Within r2SCAN+rVV10, Pca2₁ Hf0.5Zr0.5O2 with Si on 3.12% and Ce on 3.12% of the cation sites (at zero stress, single quasirandom Hf15Zr15SiCeO64 supercell without domain walls, tensor axes: 1 long axis, 3 along P (P = 0 in fluorite)) (remark: not checked against measurements) is found to have a piezoelectric modulus d33 of -2.1 pm/V, a piezoelectric modulus d31 of -2.2 pm/V, a piezoelectric modulus d32 of -2.6 pm/V, a piezoelectric modulus d15 of -1.6 pm/V, a piezoelectric modulus d24 of 8.4 pm/V and a clamped-film piezoelectric coefficient d33,f along c of -3.74 pm/V.
Al-site Y next to Al-site Zn in α-aluminium oxide (space group R-3c) (charge +2, spin 3/2, about C1 symmetry, nucleus: O with 3 Al at 1.91 to 2.13 Å, with the most spin) was studied in PBEsol on HSE06 geometries (remark: the ground state is unsure), where its a_iso(¹⁷O) equals -8.16 MHz, its anisotropic part b of the ¹⁷O hyperfine interaction (A∥ = a_iso + 2b) equals -26.3 MHz, its ¹⁷O quadrupolar coupling constant C_Q equals -7.32 MHz and its ∫(ρ↑ − ρ↓) dV over the atom's Voronoi cell equals 0.513 electrons.
An O atom (bonded to 1 In and 3 Zn; 2.87 Å from the defect) at interstitial H (charge -1; as H on metal; nearest metals Zn at 1.6 Å, Zn at 1.9 Å, In at 2.2 Å, Zn at 3.0 Å and Zn at 3.1 Å) in a-In-Zn-O (cation ratio In:Zn = 1:3) was studied in HSE06 on r2SCAN geometries (remark: such values missed their lab check; a learned potential made the glass; usually not the lowest form at this charge), where its NQCC C_Q for ¹⁷O equals 1.19 MHz.
Within r2SCAN on HSE06 geometries, La-site Zr next to an O interstitial in hexagonal lanthanum(III) oxide (space group P-3m1) (charge +2, spin 1/2, about C1 symmetry, nucleus: O with 1 O at 1.33 Å and 4 La at 2.60 to 2.82 Å, 1.33 Å from the atom with the most spin) (remark: in a test radical the isotropic part was over 25% off the all-electron value) is found to have an a_iso(¹⁷O) of -42.5 MHz and an anisotropic part b of the ¹⁷O hyperfine interaction (A∥ = a_iso + 2b) of -55.3 MHz.
Within PBE0-D3(BJ)//ωB97X-D3(BJ), the gas-phase ligand-exchange reaction WH2(CH3)4 + SiH4 → WH3(CH3)3 + SiH3CH3 (remark: not checked against measurements) is found to have a ΔH_r(T = 298 K) of -59.3 kJ/mol.
interstitial H near the Si3N4/Al0.25Ga0.75N interfaces on both polar faces (0.1 Å into the amorphous Si3N4 from interface 2, the N face, (000-1), of Al0.25Ga0.75N against Si3N4, bonded to 1 N at charge +1, bonded to 1 Si at charge -1, Fermi level at the VBM of Al0.25Ga0.75N, against H2 molecules) was studied in HISS (remark: one site in one model; not checked against measurements), where its E_f (q = +1) equals -3.90 eV and its E_f (q = -1) equals 3.08 eV.
polar orthorhombic (Pca21) Hf0.5Zr0.5O2 with Y on 3.12% of the cation sites and P on 3.12% of the cation sites (stress-free, one quasi-random Hf15Zr15YPO64 cell, uniform polarization reversal with oxygen crossing the cation planes, through Pbcm) was studied in HSE06 on r2SCAN+rVV10 geometries, where its computed E_g (at the transition state) equals 5.22 eV.
Within r2SCAN, In substituting for Si at the C core of the Lomer edge dislocation in SiC (silicon carbide) (space group F-43m) (Burgers vector 1/2⟨110⟩, line along ⟨110⟩, glide plane (001), core structure: 5/7 ring, one defect per 12.3 Å of line) (remark: the crystal between the cell's cores is strongly sheared) is found to have a shortest interatomic distance from In in the bulk crystal (charge state -1) of 2.12 Å and a q_Löwdin(In), bulk, defect charge -1 of 0.66 e.
the gas-phase ligand-exchange reaction WOF4 + SiH2I2 → WOF3I + SiH2FI was studied in transition-state theory with Eckart tunneling on ωB97M-V//ωB97X-D3(BJ) (remark: not checked against measurements), where its log10(k_∞/k_coll) at 100 °C equals -12.7, its log10(k_∞/k_coll) at 200 °C equals -11.2, its log10(k_∞/k_coll) at 300 °C equals -10.1 and its log10(k_∞/k_coll) at 400 °C equals -9.4.
An O atom (in C5MoO5; bonded to C; one of 3 alike) of reacted Mo(CO)6 (split into C5MoO5 (on N and Si) and CO (on N and Si)) on clean β-Si3N4(0001) surface (at a coverage of 0.67/nm²) was studied in r2SCAN ΔSCF on r2SCAN+rVV10 geometries (remark: its lab check passed, but had no case like this; the surface is metastable, as it has a lower form; other products may be lower), where its BE(O 1s) relative to E_vac of the surface prior to adsorption (single-line experimental calibration) equals 538.29 eV.
Within LAK ΔSCF on r2SCAN geometries, a Zn atom (neighbours O at 1.99, 2.00 and 2.03 Å; H at 1.73 Å; nearest metal Zn at 2.73 Å; 1.73 Å from the defect) at an O vacancy with one H 2.3 Å away (charge +1; as H on metal; the missing O was bonded to 1 In, 1 Ga and 1 Zn; the metals nearest to the vacant site are In at 2.1 Å, Zn at 2.4 Å, Ga at 3.3 Å, In at 3.5 Å and Zn at 3.7 Å) in reduced-density amorphous InGaZnO4 (ρ = 5.24 g cm⁻³) (remark: not checked against measurements; a learned potential made the glass; includes a lasting rearrangement of the glass; without the cell's charged background, about 0.2 eV higher per unit of positive charge) is found to have a Zn 2p binding energy relative to the average for zinc in the defect-free film of 0.31 eV.
Within r2SCAN+rVV10, the reaction GeH3SiH3(g) + H* → GeH3* + SiH4(g) (exchange with a surface group; the molecule's Ge atom gives one of its own H atoms to the leaving group, and takes the surface's) at a surface Si atom on Si(110) with hydrogen termination (1.25 nm² supercell) is found to have a ΔZPE of adsorption prior to reaction of 0.01 eV and a reaction zero-point energy change ΔZPE (infinitely separated reactants to infinitely separated products) of -0.02 eV.
Within LAK on r2SCAN geometries, a Zn atom (bonded to 4 O; 2.74 Å from the defect) at an O vacancy (charge 0; the missing O was bonded to 2 In and 2 Zn; nearest metals Zn at 1.7 Å, In at 2.1 Å, In at 2.1 Å, Zn at 2.7 Å and Zn at 3.3 Å) in a-In-Zn-O (cation ratio In:Zn = 1:2) (remark: such values missed their lab check; a learned potential made the glass; it may ionize in a larger cell) is found to have a ⁶⁷Zn quadrupolar coupling constant C_Q of 26.8 MHz.
a dangling bond on an O atom bonded to two Hf, near the interface between amorphous HfO2 and 1L WSe2 (1.2 Å into the amorphous HfO2 from interface 2, total charge 0, reaction: O-H + H′2 → O-H′ + HH′) was studied in HSE06+D3(BJ) (remark: one path at one site in one model; an end point may not be fully relaxed; the path dips below its start; not checked against measurements), where its initial-state energy relative to the isolated neutral passivated site and gas-phase H2 equals 0.15 eV.
Within HSE06 on r2SCAN geometries, a Zn atom (bonded to 4 O at 1.98 to 2.19 Å) in amorphous In-Zn oxide (In:Zn = 1:5) (defect-free, quenched sample 3) (remark: such values missed their lab check; a learned potential made the glass) is found to have a ⁶⁷Zn quadrupolar coupling constant C_Q of -18.0 MHz.
Within HSE06 on r2SCAN geometries, an In atom (bonded to 5 O at 2.07 to 2.20 Å) in In2O3 (amorphous) (melt-quench model no. 7, without defects) (remark: such values missed their lab check, which had only other elements; a learned potential made the glass) is found to have a QCC C_Q for In-115 of 82 MHz.